DFT results

DFT-r2SCAN run on Tl3(B12H12)Cl (R-3m) finished: VB1–VB2 splitting = 0.00 eV
DFT-r2SCAN run on monoclinic Zn2Se3O8 (C2/c) finished: VB1–VB2 splitting = 0.00 eV